First-principles data

When the reaction SiH3OC(CH3)(CHC(CH3)(O))* → acac* + SiH3* on Rh(100) (acac: acetylacetonate) is calculated with r²SCAN+rVV10//rev-vdW-DF2 (remark: the same calculation in rev-vdW-DF2 missed its lab check; it probably has a faster way to split; only an estimate, as no saddle converged; a reactant or product has no intact minimum), the ETS relative to the gas-phase reactant is -1.34 eV.
When the reaction Mo(CH2CHCH2)Cp(CO)2* → Mo(cyclo[CCHCHCHCH])(CH2CHCH2)(CO)2* + H* on Mo(321) precovered with 1.8 CH2CHCH2 per nm² (1.67 nm² cell) is calculated with r²SCAN+rVV10//rev-vdW-DF2 (remark: the same calculation in rev-vdW-DF2 missed its lab check on clean surfaces' barriers; the layer rearranges into a higher form than its reference, and a lower one may exist; the search may have missed a lower arrangement of the layer), the ETS relative to the gas-phase reactant is -4.88 eV and the transition-state energy relative to that on the clean surface, both referenced to the gas phase is 0.52 eV.
When the reaction Ir(MeCp)(cod)* → Ir(cod)* + (MeCp)* on Ir(111) precovered with 5.0 O per nm² (1.61 nm² cell, cod: 1,5-cyclooctadiene) is calculated with RPBE//rev-vdW-DF2 (remark: the barrier may be too high, as the path starts above the reactants' lowest state; any barrier to entering the layer is left out; the saddle is mainly another motion than the bond's breaking), the ETS relative to the gas-phase reactant is 2.13 eV.
When N2H4* → NH2NH* + H* on Ru(0001) already carrying 5.9 × 10¹⁴ CH3/cm² (1.02 nm² cell) is calculated with rev-vdW-DF2 (remark: this method missed its lab check on clean surfaces' barriers; any barrier to entering the layer is left out), the ETS relative to the gas-phase reactant is -0.47 eV.